DFT results

Q: What does PET-OMat-S (machine-learned potential) give for Bi4SiS4 in Cc, no. 9?
A: The min. optical phonon freq. at Γ (imag. as negative) is -27.32 cm-1.